First-principles data

ZnO (P63mc) with Hf on 6.25% of the Zn sites (2.6×10²¹ cm⁻³) (periodic array of neutral dopants, at the undoped r2SCAN lattice, site symmetry 3m) was studied in r2SCAN (remark: not checked against measurements; another form is close in energy, and other methods may prefer it), where its lattice strain along c if the cell were freed equals 0.288 %, its lattice strain perpendicular to c if the cell were freed equals 1.656 %, its linear lattice strain per dopant density equals 4.54 Å³ and its theoretical change in the band gap from the dopants' lattice strain alone equals -0.037 eV.
Zn2SnO4 (P4122) with 3.12% of the O sites occupied by F (1.5×10²¹ cm⁻³) (periodic array of neutral dopants, site beside 3 Zn and 1 Sn, at the undoped r2SCAN lattice, site symmetry 1) was studied in r2SCAN (remark: not checked against measurements; another form is close in energy, and other methods may prefer it), where its lattice strain along c if the cell were freed equals 0.490 %, its lattice strain perpendicular to c if the cell were freed equals 0.328 %, its linear lattice strain per dopant density equals 2.48 Å³ and its theoretical change in the band gap from the dopants' lattice strain alone equals -0.051 eV.